[Stillinger-Weber (force field)] triclinic ordered Cd₀.₆Zn₀.₄S₀.₆Te₀.₃Se₀.₁ [P1]: transverse speed of sound in a polycrystal = 2.465 km/s, elastic Debye temperature = 278.6 K
[MACE-MPA-0+D3(BJ) (machine-learned potential)] triclinic CaAlGa₃O₇ [P1]: transverse speed of sound in a polycrystal = 3.044 km/s, elastic Debye temperature = 427.7 K
[SevenNet-l3i5 (machine-learned potential)] hexagonal LaYAl₆ [P6̄m2]: transverse speed of sound in a polycrystal = 2.115 km/s, elastic Debye temperature = 257.6 K
[PET-OMat-S (machine-learned potential)] orthorhombic LaCu₄Ni [Cmmm]: transverse speed of sound in a polycrystal = 2.142 km/s, elastic Debye temperature = 287.6 K [experiment: LaCu4Ni (Haucke compound, P6/mmm): Debye temperature 295 K (polycrystal, calorimetric, low-temperature calorimetry)]
[SevenNet-l3i5 (machine-learned potential)] BaMoAsPO8 [Cm]: transverse speed of sound in a polycrystal = 2.547 km/s, elastic Debye temperature = 338.9 K
[MACE-MPA-0 (machine-learned potential)] triclinic ordered Hf₀.₅Zr₁.₅O₂STe [P1]: transverse speed of sound in a polycrystal = 2.240 km/s, elastic Debye temperature = 293.1 K
[PET-MAD-S 1.6 (machine-learned potential)] triclinic CdHgZnTe₃ [P1]: transverse speed of sound in a polycrystal = 1.598 km/s, elastic Debye temperature = 166.5 K
[PET-OMat-S (machine-learned potential)] monoclinic ordered MgSi₀.₅Ge₀.₅N₂ [Pc]: transverse speed of sound in a polycrystal = 5.042 km/s, elastic Debye temperature = 739.1 K
[LDA] tetragonal ordered ZnSe₀.₅Te₀.₂₅S₀.₂₅ [I4̄2m]: transverse speed of sound in a polycrystal = 2.386 km/s, elastic Debye temperature = 283.5 K, energy of mixing from Zn2SeTe and Zn2SeS in the P-4m2 structure = 1.995 meV/atom
[r2SCAN] cubic ordered Si₀.₃₇₅Ge₀.₆₂₅ [P4̄3m]: transverse speed of sound in a polycrystal = 3.792 km/s, elastic Debye temperature = 446.9 K
[PBE] NaLi5CdCl8 [Immm]: transverse speed of sound in a polycrystal = 2.375 km/s, elastic Debye temperature = 290.2 K
[LDA] monoclinic SnSi₇Ge₃C₅ [Cm]: transverse speed of sound in a polycrystal = 4.257 km/s, elastic Debye temperature = 583.6 K
[PET-OMAD-S+D3(BJ) (machine-learned potential)] monoclinic ordered Cs₀.₅K₁.₅SeS₂ [Cm]: transverse speed of sound in a polycrystal = 1.995 km/s, elastic Debye temperature = 222.1 K
[rigid-ion Morse (force field)] MgZnSc2Al2O8 [Imm2]: transverse speed of sound in a polycrystal = 4.452 km/s, elastic Debye temperature = 672.8 K
[MACE-MPA-0+D3(BJ) (machine-learned potential)] monoclinic ordered Zn₀.₅Cd₀.₅Bi₂O₆ [Pm]: transverse speed of sound in a polycrystal = 2.226 km/s, elastic Debye temperature = 306.6 K
[Stillinger-Weber (force field)] trigonal Hg₃Zn₃TeS₂Se₃ [P31m]: transverse speed of sound in a polycrystal = 1.979 km/s, elastic Debye temperature = 225.1 K
[MACE-MPA-0 (machine-learned potential)] monoclinic Mg₅CdSe₄S₂ [Cm]: transverse speed of sound in a polycrystal = 2.282 km/s, elastic Debye temperature = 256.5 K
[MACE-MPA-0 (machine-learned potential)] orthorhombic Zr₂InN₃ [Immm]: transverse speed of sound in a polycrystal = 3.192 km/s, elastic Debye temperature = 458.9 K
[SevenNet-l3i5 (machine-learned potential)] triclinic ordered Sn₀.₅Si₀.₂₅Ge₀.₂₅O₂ [P1]: transverse speed of sound in a polycrystal = 1.954 km/s, elastic Debye temperature = 241.2 K
[GFN1-xTB (tight binding)] monoclinic HfGeSi₄N₈ [Pm]: transverse speed of sound in a polycrystal = 3.401 km/s, elastic Debye temperature = 494.6 K
[r2SCAN] orthorhombic Mg₂SnS₃ [Immm]: transverse speed of sound in a polycrystal = 3.285 km/s, elastic Debye temperature = 398.9 K
[MACE-MPA-0 (machine-learned potential)] monoclinic ordered SnS₁.₂₅Te₀.₅Se₀.₂₅ [Cm]: transverse speed of sound in a polycrystal = 1.950 km/s, elastic Debye temperature = 214.7 K
[MACE-MPA-0 (machine-learned potential)] orthorhombic WHf₂TiO₈ [C222]: transverse speed of sound in a polycrystal = 2.458 km/s, elastic Debye temperature = 346.1 K
[MACE-MPA-0+D3(BJ) (machine-learned potential)] cubic ordered HfSi₀.₇₅Ge₀.₂₅O₄ [P4̄3m]: transverse speed of sound in a polycrystal = 2.402 km/s, elastic Debye temperature = 282.1 K
[PBE] luzonite-type In₀.₂₅Ga₀.₇₅N: transverse speed of sound in a polycrystal = 3.709 km/s, elastic Debye temperature = 525.6 K
[PET-MAD-S 1.6 (machine-learned potential)] monoclinic ordered In₀.₄Ga₀.₆N [C2]: transverse speed of sound in a polycrystal = 3.559 km/s, elastic Debye temperature = 503.6 K
[MACE-MPA-0+D3(BJ) (machine-learned potential)] Y2BiSb3O8Br2 [I4mm]: transverse speed of sound in a polycrystal = 2.670 km/s, elastic Debye temperature = 349.7 K
[r2SCAN] orthorhombic Mg₂BiSb₃O₁₂ [Cmm2]: transverse speed of sound in a polycrystal = 3.852 km/s, elastic Debye temperature = 563.9 K
[MACE-MPA-0 (machine-learned potential)] monoclinic ordered AlTa₀.₅Nb₀.₅O₄ [Cm]: transverse speed of sound in a polycrystal = 3.777 km/s, elastic Debye temperature = 545.5 K
[PET-OMat-S (machine-learned potential)] Zn2Cd2SSeTe2 [Pm]: transverse speed of sound in a polycrystal = 1.887 km/s, elastic Debye temperature = 205.3 K
[SevenNet-0 (machine-learned potential)] Y3ScHfZrO10 [Cm]: transverse speed of sound in a polycrystal = 3.116 km/s, elastic Debye temperature = 418.8 K
[rigid-ion Morse (force field)] cubic MnCoFe₄O₈ [F4̄3m]: transverse speed of sound in a polycrystal = 3.464 km/s, elastic Debye temperature = 527.8 K